## amorphous SiO$_2$ with 4.1 OH/nm², butanoic acid adsorbed, 1.45 nm² surface unit cell
rev-vdW-DF2//r2SCAN+rVV10 results
remark: not checked against measurements; one patch of a glass that a learned potential made; the slab has a lower form
adsorption energy of the intact molecule, negative when bound: -1.25 eV